DFT results

Task: estimate the vdW-DF2 result for CrAs (space group Pnma).
Answer: G_iso 53.9 GPa, tensile modulus (isotropic) 132 GPa, effective isotropic Poisson ratio 0.225, elastic modulus C11 147 GPa, elastic modulus C12 49.4 GPa and elastic modulus C13 54.8 GPa

Q: What does optB86b-vdW give for half-Heusler TiCoSb (space group F-43m)?
A: The G_iso is 77.7 GPa, the tensile modulus (isotropic) is 199 GPa, the effective isotropic Poisson ratio is 0.279, the elastic modulus C11 is 272 GPa, the elastic modulus C12 is 88.3 GPa and the elastic modulus C13 is 88.3 GPa.
In experiments on TiCoSb (F-43m), the Young's modulus is 196 GPa (half-Heusler, polycrystal, PEM).